Calculated properties

1. trigonal GeSe₂Zn in P3m1: r²SCAN+rVV10 V/N 23 A^3/atom
2. Cu2Ga2Te3S in Fmm2: HSE06 computed energy band gap 0.7 eV
3. tetragonal Ta₄TiW in P4/mmm: r²SCAN+rVV10 V/N 17 A^3/atom
4. rhombohedral Ge₂Li₄Th in R-3m, temperature: 300: a constant relaxation time in r²SCAN with spin-orbit coupling Seebeck coefficient S at 300 K and zero doping -7 μV/K